Computed values

At the scalar-relativistic LDA level, a single gas-phase pair of neutral Ti and Re atoms (lowest state found, referenced to the free atoms) (remark: not checked against measurements; lacks spin-orbit coupling, which matters here) shows an interaction energy (1 Å apart) of 121.1 eV, an interaction energy (1.1 Å apart) of 69.22 eV, an interaction energy (1.2 Å apart) of 37.71 eV, an interaction energy (1.3 Å apart) of 18.44 eV, an interaction energy (1.4 Å apart) of 6.903 eV and an interaction energy (1.5 Å apart) of 0.318 eV.
At the scalar-relativistic CCSD(T) level, an isolated pair of neutral Kr and Sr atoms (lowest electronic state found, relative to the separate atoms) (remark: not checked against measurements) shows an interaction energy (0.7 Å apart) of 689.8 eV, an interaction energy (0.8 Å apart) of 436.3 eV, an interaction energy (0.9 Å apart) of 291.0 eV, an interaction energy (1 Å apart) of 199.7 eV, an interaction energy (1.3 Å apart) of 71.28 eV and an interaction energy (1.4 Å apart) of 51.03 eV.
According to scalar-relativistic LDA, a single gas-phase pair of neutral Ti and Sr atoms (lowest state found, referenced to the free atoms) (remark: not checked against measurements) has an interaction energy (0.6 Å apart) of 829.4 eV, an interaction energy (0.7 Å apart) of 505.6 eV, an interaction energy (0.8 Å apart) of 314.0 eV, an interaction energy (0.9 Å apart) of 195.5 eV, an interaction energy (1 Å apart) of 125.7 eV and an interaction energy (1.1 Å apart) of 81.61 eV.
According to scalar-relativistic Hartree-Fock, a single gas-phase pair of neutral F and In atoms (lowest state found, referenced to the free atoms) (remark: not checked against measurements) has an interaction energy (1.1 Å apart) of 45.68 eV, an interaction energy (1.2 Å apart) of 26.35 eV, an interaction energy (1.3 Å apart) of 14.03 eV, an interaction energy (1.4 Å apart) of 6.394 eV, an interaction energy (1.5 Å apart) of 1.767 eV and an interaction energy (1.6 Å apart) of -0.955 eV.